Calculations on bond scission in MoO2I2* yielding MoO2I* + I* on hexagonal MoSi2(10-11) terminated by Si atoms with harmonic transition-state theory on rev-vdW-DF2 (remark: this method missed its lab check on barriers; the surface itself rearranges; it probably has a faster way to split) yield a log₁₀(k_−1/s⁻¹), reverse step, per site with θ = 1 for each reacting adsorbate, T = 300 °C of 7.1.
With harmonic transition-state theory on optB88-vdW//rev-vdW-DF2, we obtain for bond cleavage in SiH4* giving SiH3* + H* on Si-terminated C54-TiSi2(111) after preadsorption of 10.3 Cl atoms nm⁻² (supercell area of 1.36 nm²) (remark: the same calculation in rev-vdW-DF2 missed its lab check on clean surfaces' barriers; the surface itself rearranges; the layer rearranges into a lower form than its reference; an adsorbed state may be short-lived; the layer has a lower arrangement that the search missed; counts from the reactant's rearranged layer; the top may be too high, as its layer is in a higher form than the reactant's; may include a further rebuilding of the surface) a log₁₀(k_−1/s⁻¹), reverse step, per site with θ = 1 for each reacting adsorbate, T = 300 °C of 5.0.
Calculations on dissociation of adsorbed SiF3I into SiF3* and I* on Si-terminated TaSi2(10-12) with harmonic transition-state theory on rev-vdW-DF2 (remark: this method missed its lab check on barriers; the surface itself rearranges) yield a log₁₀(k_−1/s⁻¹), reverse step, per site with θ = 1 for each reacting adsorbate, T = 300 °C of -1.0.
Calculations on the reaction TiCpCl3* → Ti(cyclo[CCHCHCHCH])Cl3* + H* on Si-terminated TiSi(210) (axes b < c < a) with harmonic transition-state theory on optB88-vdW//rev-vdW-DF2 (remark: the same calculation in rev-vdW-DF2 missed its lab check on barriers; a bond is so stretched that an adsorbate may be little more than its pieces; the barrier may be too low, as DFT didn't follow the whole path) yield a log₁₀(k_−1/s⁻¹), reverse step, per site with θ = 1 for each reacting adsorbate, T = 300 °C of 1.8.
Calculations on the reaction HF* + O* → OH* + F* on Rh(211) with harmonic transition-state theory on rev-vdW-DF2 (remark: this method missed its lab check on barriers) yield a log₁₀(k_−1/s⁻¹), reverse step, per site with θ = 1 for each reacting adsorbate, T = 300 °C of 7.0.
With harmonic transition-state theory on RPBE//rev-vdW-DF2, we obtain for the reaction ScCp2Cl* + H* → ScCpCl* + CpH* on Sc/Si-terminated ScSi(010) (axes c < a < b) (remark: the program warned about an electronic state; the saddle is only one stage's, and another may be higher; DFT didn't follow the whole path) a log₁₀(k_−1/s⁻¹), reverse step, per site with θ = 1 for each reacting adsorbate, T = 300 °C of 8.9.
With harmonic transition-state theory on RPBE//rev-vdW-DF2, we obtain for the reaction SiH3Cl* → SiH2Cl* + H* on Si-terminated NiSi2(111) a log₁₀(k_−1/s⁻¹), reverse step, per site with θ = 1 for each reacting adsorbate, T = 300 °C of 2.0 and a log10 of the reactive uptake coefficient per gas-surface collision at T = 300 °C of -9.8.
With harmonic transition-state theory on optB88-vdW//rev-vdW-DF2, we obtain for the reaction AlHI2* → AlHI* + I* on Al/Co-terminated CoAl(110) (remark: the same calculation in rev-vdW-DF2 missed its lab check on barriers; the barrier may be too low, as DFT didn't follow the whole path) a log₁₀(k_−1/s⁻¹), reverse step, per site with θ = 1 for each reacting adsorbate, T = 300 °C of 6.9 and a log10 of the reactive uptake coefficient per gas-surface collision at T = 300 °C of 0.0.
Calculations on the reaction SiH4* → SiH3* + H* on Co/Si-terminated CoSi(100) precovered with 20.5 Co per nm² (1.17 nm² cell) with harmonic transition-state theory on rev-vdW-DF2 (remark: this method missed its lab check on clean surfaces' barriers; an adsorbed state may be short-lived; the barrier may be too low, as DFT didn't follow the whole path) yield a log₁₀(k_−1/s⁻¹), reverse step, per site with θ = 1 for each reacting adsorbate, T = 300 °C of 3.5.
With harmonic transition-state theory on optB88-vdW//rev-vdW-DF2, we obtain for decomposition of adsorbed CH2CNCH2 to adsorbed CH2N and adsorbed CH2C on Al-terminated θ-CuAl2(001) (remark: the same calculation in rev-vdW-DF2 missed its lab check on barriers; the barrier may be too low, as DFT didn't follow the whole path) a log₁₀(k_−1/s⁻¹), reverse step, per site with θ = 1 for each reacting adsorbate, T = 300 °C of 2.9.
With harmonic transition-state theory on RPBE//rev-vdW-DF2, we obtain for the surface reaction SiCl2(CH3)2_ads → SiCl(CH3)2_ads + Cl_ads on single-crystal Ru(0001) a log₁₀(k_−1/s⁻¹), reverse step, per site with θ = 1 for each reacting adsorbate, T = 300 °C of -5.5 and a log10 of the reactive uptake coefficient per gas-surface collision at T = 300 °C of -14.7.
Calculations on the reaction SiCl3CH3* → CH3* + SiCl3* on Si-terminated IrSi(011) (axes b < a < c) with harmonic transition-state theory on RPBE//rev-vdW-DF2 (remark: only an estimate, as no saddle converged) yield a log₁₀(k_−1/s⁻¹), reverse step, per site with θ = 1 for each reacting adsorbate, T = 300 °C of -9.5 and a log10 of the reactive uptake coefficient per gas-surface collision at T = 300 °C of -20.7.